DFT results

* Pb2DyTaO6 (C2, no. 5): PBEsol, at 0 K, by one route spontaneous polarization 16.0 μC/cm2
* K3Cd2F7 (Cmc21): r2SCAN, at 0 K, by one route spontaneous polarization 3.5 μC/cm2
* CsSbF4 (P2_1, no. 4): r2SCAN, at 0 K, by one route spontaneous polarization 17.7 μC/cm2
* CsLaNb2O7 (Pmc2_1, no. 26): r2SCAN, at 0 K, by one route spontaneous polarization 13.1 μC/cm2
* WSBr4 (I4, no. 79): r2SCAN+rVV10, at 0 K, by one route spontaneous polarization 51.0 μC/cm2
* Pb2GeBr6 (P31m, no. 157): r2SCAN+rVV10, at 0 K, by one route spontaneous polarization 6.2 μC/cm2
* pharmacolite (CaHAsO4·2H2O): r2SCAN+rVV10, at 0 K, by one route spontaneous polarization 26.7 μC/cm2
* NaLi2NbSe4 (C2, no. 5): r2SCAN+rVV10, at 0 K, by one route spontaneous polarization 28.4 μC/cm2
* δ-AlO(OH) (Pmn2_1, no. 31): r2SCAN+D4, at 0 K, by one route spontaneous polarization 22.1 μC/cm2
* NaNbMoO6 (R3, no. 146): r2SCAN, at 0 K, by one route spontaneous polarization 69.3 μC/cm2
* CaBrCl (Pmn2_1, no. 31): r2SCAN+rVV10, at 0 K, by one route spontaneous polarization 18.9 μC/cm2